First-principles data

compound	symmetry	method	result
rhombohedral Cu2Ni3	R-3m, rhombohedral	r2SCAN meta-GGA	mean Bader basin volume (Ni) 10.9 Å³; mean Bader basin volume (Cu) 10.8 Å³
rhombohedral Am6O12W	R-3, rhombohedral	r2SCAN meta-GGA	site moments (Am) 5.31 μB; site moments (W) 0.09 μB
L21 MnPd2Sb	-	r2SCAN meta-GGA	reflectance (450 nm) 45 %; reflectance (550 nm) 48 %; reflectance (633 nm) 44 %; reflectance (650 nm) 45 %
tetragonal Ir3RhSi4Zr2	P-4m2, tetragonal	r2SCAN meta-GGA	states at the Fermi level 0.50 per eV per atom
rhombohedral GeSc2Se	R-3m, rhombohedral	r2SCAN meta-GGA	electrons per atom (filled shells, Sc 3d) 1.8; band centre from the Fermi level (filled shells, Sc 3d) -2.31 eV; electrons per atom (filled shells, Ge 4s) 1.5; band centre from the Fermi level (filled shells, Ge 4s) -8.18 eV; electrons per atom (filled shells, Ge 4p) 3.4; band centre from the Fermi level (filled shells, Ge 4p) -1.69 eV
tetragonal Au4BiGeSn2	I4/mmm, tetragonal	r2SCAN meta-GGA	electrons per atom (filled shells, Au 5d) 9.6; band centre from the Fermi level (filled shells, Au 5d) -4.84 eV; electrons per atom (filled shells, Sn 5s) 1.7; band centre from the Fermi level (filled shells, Sn 5s) -7.02 eV; electrons per atom (filled shells, Sn 5p) 2.5; band centre from the Fermi level (filled shells, Sn 5p) -3.46 eV
triclinic As4FeSi4	P1, triclinic	r2SCAN meta-GGA	hole mass (at 16° from [1−10]) 1.3 m_e; hole mass (at 5° from [011]) 2.6 m_e; hole mass (at 25° from [11−1]) 4.0 m_e
tetragonal BaCu2O8V2	I-42d, tetragonal	r2SCAN+U	mean Bader basin volume (Ba) 22.9 Å³; mean Bader basin volume (Cu) 9.3 Å³; mean Bader basin volume (V) 7.5 Å³; mean Bader basin volume (O) 13.8 Å³
rhombohedral MgO12P3Ti2	R-3c, rhombohedral	r2SCAN+U shifted to the HSE06 gap	refractive index at 589 nm (across c) 1.84; refractive index at 589 nm (along c) 1.46
orthorhombic AlGaPb2S5	Cmc21, orthorhombic	r2SCAN meta-GGA	quadrupole coupling size (Al) 1.28 MHz; highest NQR line (Al) 0.370 MHz
tetragonal CaFeGe2Pd	I-4m2, tetragonal	r2SCAN meta-GGA	magnetic moment 0.0 μB per atom
Sn7GeO16	Immm	r2SCAN shifted to the HSE06 gap	onset of direct absorption at 1 per μm 3.62 eV; calculated onset above band gap 0.79 eV; onset of direct absorption at 10 per μm 4.89 eV; direct absorption at 589 nm 0.00 per μm; efficiency of an ideal solar cell 0.5 μm thick by direct absorption 0.7 %